According to LAK on r2SCAN geometries, an O atom (bonded to 2 In and 1 Ga; 3.26 Å from the defect) at an O vacancy holding one H (charge +1; as H on metal; the missing O was bonded to 3 In; nearest metals In at 2.0 Å, In at 2.5 Å, In at 3.2 Å, In at 3.3 Å and Ga at 3.5 Å) in amorphous 3:2:1 indium-gallium-zinc oxide (remark: such values missed their lab check; a learned potential made the glass; the sign means little, as η is near 1) has a ¹⁷O NMR quadrupolar coupling parameter C_Q of 4.76 MHz.
According to DFT-r2SCAN, an O atom (bonded to 1 In and 2 Ga; 3.88 Å from the defect) at interstitial H (charge +1; as a hydroxyl; nearest metals Ga at 2.5 Å, In at 2.7 Å, In at 2.9 Å, Zn at 3.1 Å and Ga at 3.1 Å) in amorphous 2:3:1 indium-gallium-zinc oxide (remark: such values missed their lab check; a learned potential made the glass) has a ¹⁷O NMR quadrupolar coupling parameter C_Q of 4.15 MHz and a quadrupolar asymmetry of 0.77.
At the LAK on r2SCAN geometries level, an O atom (bonded to 4 Ga at 1.90 to 2.17 Å) in non-crystalline In-Ga oxide of metal composition In:Ga = 1:2 (defect-free quenched configuration #5) (remark: such values missed their lab check; a learned potential made the glass) shows a ¹⁷O NMR quadrupolar coupling parameter C_Q of -3.05 MHz.
According to LAK on r2SCAN geometries, an O atom (bonded to 3 Ga at 1.82 to 2.00 Å) (the highest in coupling of 3 such) in amorphous Ga2O3 (defect-free quenched configuration #8) (remark: such values missed their lab check; a learned potential made the glass) has a ¹⁷O NMR quadrupolar coupling parameter C_Q of 4.91 MHz.
According to r2SCAN with semicore states, an O atom (bonded to 4 In at 2.14 to 2.27 Å) in non-crystalline In-Zn oxide of metal composition In:Zn = 2:1 (defect-free quenched configuration #5) (remark: such values missed their lab check; a learned potential made the glass) has a ¹⁷O NMR quadrupolar coupling parameter C_Q of 1.57 MHz.
According to DFT-r2SCAN, an O atom (bonded to 1 Ga and 3 Zn; 3.01 Å from the defect) at an O vacancy (charge +2; the missing O was bonded to 2 Ga and 2 Zn; nearest metals Ga at 1.8 Å, Ga at 2.0 Å, Zn at 2.1 Å, Zn at 2.6 Å and Zn at 3.4 Å) in non-crystalline Ga-Zn oxide of metal composition Ga:Zn = 1:1 (remark: such values missed their lab check; a learned potential made the glass) has a ¹⁷O NMR quadrupolar coupling parameter C_Q of 2.86 MHz and a quadrupolar asymmetry of 0.78.
According to HSE06 on r2SCAN geometries, an O atom (neighbours Zn at 1.97 Å (which has 4 O), Zn at 2.08 Å (5 O), In at 2.17 Å (6 O), Zn at 2.37 Å (4 O); 2.57 Å from the defect) at interstitial H (charge -1; as H on metal; nearest metals Zn at 1.6 Å, In at 1.8 Å, Zn at 2.3 Å, Zn at 3.3 Å and In at 3.4 Å) in non-crystalline In-Zn oxide of metal composition In:Zn = 1:2 (remark: such values missed their lab check; a learned potential made the glass; usually not the lowest form at this charge) has a ¹⁷O NMR quadrupolar coupling parameter C_Q of -3.12 MHz and a quadrupolar asymmetry of 0.83.
According to r2SCAN with semicore states, an O atom (bonded to 1 In and 2 Ga at 1.82 to 2.15 Å) in non-crystalline In-Ga oxide of metal composition In:Ga = 2:1 (defect-free quenched configuration #3) (remark: such values missed their lab check; a learned potential made the glass) has a ¹⁷O NMR quadrupolar coupling parameter C_Q of 5.80 MHz.